r2SCAN+U run on Ba16F48MoV7 [P-1] finished: modulus of rigidity (G) = 17 GPa, modulus of elasticity in tension = 44 GPa
r2SCAN+rVV10 run on C16Ca4Hg2KTl [P-3m1] finished: modulus of rigidity (G) = 58 GPa, modulus of elasticity in tension = 142 GPa
r2SCAN+rVV10 run on TlMoSe2 [P63/mmc] finished: theoretical density = 8.51 g/cm^3, energy relative to competing phases = 79 meV per atom, cohesive energy = 3.96 eV atom⁻¹, electronic DOS g(E_F) = 0.45 per eV per atom
r²SCAN run on Ge3Ti4W (101) [I4/mcm] finished: E_surf = 2.0 J m-2
the study of adsorption in HSE06 (starting from r2SCAN+rVV10's structures) run on BaHgSe2 [Pmc21], (120) surface finished: adsorption energy E_ads of O at the HSE06 level = 1.65 eV, adsorption energy E_ads of S at the HSE06 level = 0.43 eV, ΔΔE_ads(O − S) from HSE06 hybrid DFT = 1.22 eV
HSE06 run on BaLa2SSe4Zn [I4/mcm] finished: calculated smallest valence-to-conduction band separation at the same k-point = 1.90 eV
r2SCAN+rVV10 run on PuB2O6 [C2/c] finished: K_0 = 48 GPa
r²SCAN run on AlScZr2 [I4/mmm] finished: K_0 = 85 GPa
r²SCAN run on Ce2Ge4O16PbTh [P1] finished: K_0 = 167 GPa
r²SCAN run on CuO3Sc (111) [Pnma] (remark: may be polar) finished: E_surf = 1.5 J m-2
PBEsol run on BaPd (21-30) [P6_3/mmc] finished: E_surf = 0.6 J m-2
r²SCAN run on GeLaRu [Pnma] finished: formation energy per atom = -0.7 eV atom⁻¹
r²SCAN run on KC3ON4H [P21/c] finished: energy relative to competing phases = 40 meV per atom
r2SCAN+rVV10 run on CsI6MgRb3 [R-3c] finished: modulus of rigidity (G) = 6 GPa, modulus of elasticity in tension = 16 GPa
r²SCAN run on AlBa4Cu7O6Sc2 [Imm2] finished: theoretical density = 5.97 g/cm^3, cohesive energy = 5.02 eV atom⁻¹, electronic DOS g(E_F) = 0.207 per eV per atom
HSE06 run on CaMgO6Pb2 [Pmn2_1] finished: calculated smallest valence-to-conduction band separation at the same k-point = 1.70 eV